DFT results

With HSE06, we obtain for monoclinic ordered Zn0.2Cd0.4Hg0.4Se0.4Te0.6 (Cm) a ΔEf of -0.49 eV per atom.